Computed values

YRu [P63/mmc] | r2SCAN meta-GGA | mean atomic volume: 23.0 Å^3/atom
VReSe<sub>2</sub>Te<sub>2</sub> [P-6m2] | rev-vdW-DF2 | mean atomic volume: 22.8 Å^3/atom
MoAgPt [Cmmm] | HSE06 hybrid DFT | calculated band gap: 0.00 eV
V2Ta4C3N3 [P3m1], on the lattice of V2W4C3N3 | PBEsol+DMFT | largest lasting magnetic moment of any d shell in the paramagnetic regime: 0.234 Bohr magnetons | max. instantaneous d moment: 1.737 Bohr magnetons | quasiparticle mass enhancement factor m*/m<sub>b</sub>: 1.111
AlB2-type yttrium disilicide, -1% uniaxial deformation along [0001] | r2SCAN meta-GGA | mean transverse strain ε<sub>trans</sub>: 0.211 %
Sr2CaGa2As4 [C2/m] | HSE12s | calculated lowest direct bandgap: 0.440 eV
C<sub>6</sub>H<sub>18</sub>F<sub>2</sub>N<sub>2</sub>Pd [C2/m] | r²SCAN+rVV10 | volumetric mass density: 2.006 g cm⁻³ | average nearest-neighbor distance: 1.172 Å | a: 8.199 Å | unit cell dimension c: 7.280 Å | cell angle beta (conventional cell): 95.36 °
WMoIr2Co4 [Amm2] | DFT (PBEsol) | a: 4.141 Å | b-axis lattice constant: 5.263 Å | unit cell dimension c: 9.062 Å | volumetric mass density: 15.13 g cm⁻³ | average nearest-neighbor distance: 2.540 Å
C<sub>4</sub>H<sub>8</sub>N<sub>3</sub>O<sub>4</sub>As [P1] | r²SCAN+D3(BJ) (remark: doubtful) | m<sub>e</sub>*: 4.88 m0
Ag<sub>3</sub>In<sub>4</sub> [R-3m] | PET-OMAD-S (machine-learned potential) | enthalpy of formation: 0.03 eV per atom
Zr<sub>4</sub>CuNi [I422] | HSE06 hybrid DFT | mean atomic volume: 18.7 Å^3/atom
Ba2Cd2As2O [I4/mmm] | HSE06 hybrid DFT (remark: doubtful: it includes the strain energy of another functional's geometry) | enthalpy of formation: -1.05 eV per atom
rock-salt magnesium telluride, +1% uniaxial deformation along [001] | mBEEF | strong-absorption edge at α = 10 × 10⁴ cm⁻¹: 2.959 eV | reflectance at 589 nm: 25.99 % | refractive index at 589 nm: 3.080 | optical constant k at λ = 589 nm: 0.000 | refractive index at 193 nm: 1.723 | optical constant k at λ = 193 nm: 2.770
CrMnPt<sub>6</sub> [P4/mmm] | PBEsol+DMFT | largest lasting magnetic moment of any d shell in the paramagnetic regime: 3.911 Bohr magnetons | max. instantaneous d moment: 4.021 Bohr magnetons
NbOBrI<sub>2</sub> [C2/m] | mBEEF (remark: doubtful: it includes the strain energy of another functional's geometry) | enthalpy of formation: -1.35 eV per atom
AlS [Pnnm] | r2SCAN meta-GGA | shear sound speed (polycrystalline): 3.101 km/s | θ<sub>D</sub>^el: 360.4 K
LaErLi2Si2 [P-3m1], on the lattice of LaErCu2Si2 | HSE06 hybrid DFT | density of states N(E) averaged over approximately E<sub>F</sub> ± 0.2 eV: 0.179 states/eV per atom | spin polarisation near the Fermi level: 12.61 % | max. atomic spin moment m<sub>s</sub>: 3.036 Bohr magnetons
Zr<sub>4</sub>TiS<sub>5</sub> [C2/m] | r2SCAN meta-GGA | mean atomic volume: 19.2 Å^3/atom
Mn<sub>2</sub>Al<sub>3</sub>Ga<sub>3</sub> [Cmm2] | HSE06 hybrid DFT (remark: doubtful: it includes the strain energy of another functional's geometry) | enthalpy of formation: 0.03 eV per atom
MnCoPd2Cu8 [I4mm] | MACE-MPA-0 (machine-learned potential) | enthalpy of formation: -0.01 eV per atom
MgGa<sub>2</sub>SnN<sub>4</sub> [Pmm2] | r2SCAN meta-GGA | mean atomic volume: 12.7 Å^3/atom
FeIn<sub>2</sub>SnO<sub>6</sub> [R-3], ferromagnetic configuration | HSE06 hybrid DFT | max. atomic spin moment m<sub>s</sub>: 3.686 Bohr magnetons
CdZn4SeTe4 [Imm2] | Stillinger-Weber (force field) | B<sub>0</sub>: 54 GPa
CsKReBr<sub>6</sub> [F-43m] | PET-OMat-S (machine-learned potential) (remark: not the ground state) | B<sub>0</sub>: 8 GPa
Ni2CuAl4 [C2/m] | DFT (PBEsol) | density of states N(E) averaged over approximately E<sub>F</sub> ± 0.2 eV: 0.341 states/eV per atom | polycrystalline shear modulus in the Voigt-Reuss-Hill approximation: 52.65 GPa | aggregate Young's modulus Y (VRH): 137.4 GPa | Poisson's ratio from the Hill-averaged bulk and shear moduli: 0.305 | polycrystalline longitudinal sound velocity: 6.072 km/s | shear sound speed (polycrystalline): 3.217 km/s
VSnTaS<sub>6</sub> [Cm] | vdW-DF-cx | net spin moment: 0.19 μB/atom
PbGeSeO<sub>6</sub> [P312], -0.75% uniaxial deformation along [0001] | DFT (PBEsol) | mean atomic volume: 12.7 Å^3/atom
Ga<sub>4</sub>AlPN<sub>6</sub> [R3], at the lattice parameters of Ga<sub>4</sub>AlBN<sub>6</sub> | HLE17 | m<sub>e</sub>*: 0.93 m0
BaRu3Cu2 [P6/mmm] | DFT-LDA | density of states N(E) averaged over approximately E<sub>F</sub> ± 0.2 eV: 1.126 states/eV per atom
ZrNi<sub>2</sub>Al<sub>5</sub> [I4/mmm] | DFT (PBEsol) | density of states N(E) averaged over approximately E<sub>F</sub> ± 0.2 eV: 0.307 states/eV per atom
BaSr<sub>2</sub>Ti<sub>3</sub>O<sub>9</sub> [P-3m1] | SevenNet-0 (machine-learned potential) | polycrystalline shear modulus in the Voigt-Reuss-Hill approximation: 98.15 GPa | aggregate Young's modulus Y (VRH): 245.4 GPa | C11: 297.3 GPa | C12: 98.51 GPa | C13: 96.74 GPa | C33: 296.5 GPa
W<sub>2</sub>CoPt<sub>2</sub>Si<sub>4</sub> [P3m1] | DFT (PBEsol) | enthalpy of formation: -0.05 eV per atom